Task: estimate the PET-OMat-S (machine-learned potential) result for orthorhombic Mg2Y3Au2AgIn [Amm2] (remark: doubtful: it relaxed to a cell whose proportions differ from the given one's by over 8%; without LO-TO splitting).
Answer: ω_max(Γ) 242 cm-1

Task: estimate the PET-MAD-S 1.6 (machine-learned potential) result for tetragonal Hf4CN [I41md] (remark: without LO-TO splitting).
Answer: ω_max(Γ) 605 cm-1

Q: What does PBEsol give for hexagonal AlTiSiN [P63mc] (remark: without LO-TO splitting)?
A: The ω_max(Γ) is 539 cm-1.

Task: estimate the PBEsol result for Zr3S [Cmcm] (remark: without LO-TO splitting).
Answer: ω_max(Γ) 304 cm-1

Q: What does PBEsol give for monoclinic InAlTe3 [Cc] (remark: without LO-TO splitting)?
A: The ω_max(Γ) is 341 cm-1.

Task: estimate the EAM (force field) result for tetragonal Zr4CoPd [P4/mcc] (remark: without LO-TO splitting).
Answer: ω_max(Γ) 253 cm-1

Task: estimate the PBEsol result for orthorhombic Rh2CoCu2Al5 [Amm2] (remark: without LO-TO splitting).
Answer: ω_max(Γ) 357 cm-1

Task: estimate the MACE-MPA-0 (machine-learned potential) result for monoclinic Fe2Ir [C2/m] (remark: without LO-TO splitting).
Answer: ω_max(Γ) 248 cm-1

Q: What does PET-OMat-S (machine-learned potential) give for YMoN3 [P21/m] (remark: without LO-TO splitting)?
A: The ω_max(Γ) is 913 cm-1.

Q: What does MACE-MPA-0 (machine-learned potential) give for orthorhombic Sr2Rh3Sb4 [Fmmm] (remark: without LO-TO splitting)?
A: The ω_max(Γ) is 191 cm-1.

Q: What does PET-OMAD-S (machine-learned potential) give for orthorhombic YPt4Ge [Pmma] (remark: without LO-TO splitting)?
A: The ω_max(Γ) is 242 cm-1.

Q: What does PET-MAD-S 1.6 (machine-learned potential) give for tetragonal In2GaPSb2 [I-4m2] (remark: without LO-TO splitting)?
A: The ω_max(Γ) is 287 cm-1.

Q: What does MACE-MPA-0 (machine-learned potential) give for orthorhombic Ta3W2C5 [Immm] (remark: without LO-TO splitting)?
A: The ω_max(Γ) is 603 cm-1.

Task: estimate the PBEsol result for monoclinic Sc3SiSe [P21/m] (remark: without LO-TO splitting).
Answer: ω_max(Γ) 312 cm-1

Q: What does PBEsol give for tetragonal YAg2GaAl [P4/nmm] (remark: without LO-TO splitting)?
A: The ω_max(Γ) is 292 cm-1.

Q: What does rVV10 give for monoclinic Bi2In2Sb2Te9 [C2/m] (remark: without LO-TO splitting)?
A: The ω_max(Γ) is 145 cm-1.